Simulation summary

[MS0] LuCuO2 in P63/mmc: formation energy = -2.49 eV per atom
[DFT (PBEsol)] Al₄BAs₅ in #160: formation energy = -0.22 eV per atom
[hybrid DFT (HSE06)] HfNbRuCu intermetallic in #47: formation energy = -0.28 eV per atom
[DFT-LDA] SnZrSi₂CGe₃ in #8 (remark: doubtful: it includes the strain energy of another functional's geometry): formation energy = 0.20 eV per atom
[PET-OMat-S (machine-learned potential)] V₄Ir₆AlIn intermetallic in #139: formation energy = -0.47 eV per atom
[N12] CaInP (calcium indium phosphide) in #156: formation energy = -0.52 eV per atom
[DFT (r2SCAN)] Mg₂TaPt₃ intermetallic in #123: formation energy = -0.82 eV per atom
[DFT (PBEsol)] Sc₂RuIr intermetallic in #225: formation energy = -0.80 eV per atom
[hybrid DFT (HSE06)] KNaCd₂Bi₂ intermetallic in #99: formation energy = -0.35 eV per atom
[DFT (r2SCAN)] Li₂CsTeI in #107: formation energy = -1.44 eV per atom
[PET-OMAD-S (machine-learned potential)] CaGa2Se4 in I422: formation energy = -0.97 eV per atom
[r2SCAN+SOC] PtTiSSe₃ in #156 (remark: doubtful: it includes the strain energy of another functional's geometry): formation energy = -0.91 eV per atom
[DFT (PBEsol)] Cs₂Pb₂O₃ (cesium lead oxide) in #199: formation energy = -1.27 eV per atom
[SevenNet-0 (machine-learned potential)] CsRb₂BiF₆ (cesium rubidium bismuth fluoride) in #146: formation energy = -2.66 eV per atom
[DFT (PBEsol)] RuRh₂Al₃ intermetallic in #123: formation energy = -0.97 eV per atom
[optB88-vdW] Pd2Ag2Zn in I4/mmm: formation energy = -0.28 eV per atom
[PET-OMAD-S+D3(BJ) (machine-learned potential)] AlGaHgTe₃Se in #1: formation energy = -0.30 eV per atom
[vdW-DF-cx] Cd2Sn2P3Sb in C2 (remark: doubtful: it includes the strain energy of another functional's geometry): formation energy = -0.02 eV per atom
[DFT (PBEsol)] TiSn in P63/mmc: formation energy = -0.15 eV per atom
[MACE-MPA-0 (machine-learned potential)] rhombohedral BiAlO3 in R3c: formation energy = -2.23 eV per atom
[DFT (r2SCAN)] Ba₆SeTe₃S₂ in #5 (remark: doubtful: it includes the strain energy of another functional's geometry): formation energy = -2.22 eV per atom
[r2SCAN+SOC] Zr2WGe2Si4 in C222 (remark: doubtful: it includes the strain energy of another functional's geometry): formation energy = -0.34 eV per atom
[BEEF-vdW] Sc2HfCu in P4/mmm: formation energy = -0.11 eV per atom
[hybrid DFT (HSE06)] Gd3HfO in P-4m2 (remark: doubtful: the cells may be in different spin or electronic states, so their differences needn't come from the stated change): formation energy = -0.97 eV per atom
[DFT (r2SCAN)] RaLi₂SiS₄ in #121: formation energy = -1.58 eV per atom
[PET-OMAD-S (machine-learned potential)] Al₃In₂P₃As₂ in #160: formation energy = -0.36 eV per atom
[DFT (r2SCAN)] MgAlInS₄ (magnesium aluminum indium sulfide) in #16: formation energy = -1.22 eV per atom
[RPA@r2SCAN] Ag₂POF₅ in #44 (remark: doubtful: it includes the strain energy of another functional's geometry): formation energy = -1.82 eV per atom
[SevenNet-l3i5 (machine-learned potential)] SnZnCu₂S₂Se₂ in #5: formation energy = -0.43 eV per atom
[DFT (r2SCAN)] K2SeO4 in I4/mmm: formation energy = -1.09 eV per atom [measured: K2SeO4 (Pnma): formation enthalpy -1110 kJ/mol (298 K)]
[DFT (r2SCAN)] KTl2InF4 in Pm: formation energy = -2.13 eV per atom
[DFT (r2SCAN)] CaSr₅GeO₈ in #71: formation energy = -2.75 eV per atom